formula; case; theory; enthalpy relative to the diamond phase [meV atom⁻¹]
4H-germanium; at 8 GPa; PBEsol; 10.08